When the Zr_Hf-In_Hf complex in m-hafnium oxide (charge +1, spin 1, about C1 symmetry, nucleus: Hf with 7 O at 2.07 to 2.19 Å, 3.71 Å from the atom with the most spin) is calculated with HSE06 (remark: the isotropic part lacks core polarization), the isotropic ¹⁷⁷Hf hyperfine coupling a is -11.3 MHz and the axial ¹⁷⁷Hf hyperfine coupling b (A∥ = a + 2b) is 0.37 MHz.
When a Vac_Si center in zircon-type hafnium silicate (charge +2, spin 2, about Cs symmetry, nucleus: Hf with 8 O at 2.06 to 2.30 Å, 4.68 Å from the atom with the most spin) is calculated with r2SCAN on HSE06 geometries (remark: a lower, rearranged state exists; the state is in doubt; the isotropic part lacks core polarization), the isotropic ¹⁷⁷Hf hyperfine coupling a is -7.18 MHz and the axial ¹⁷⁷Hf hyperfine coupling b (A∥ = a + 2b) is 0.37 MHz.